Calculated properties

Task: estimate the HSE06 result for AgCdGaTeSe<sub>2</sub> (Cc).
Answer: theoretical energy band gap 0.61 eV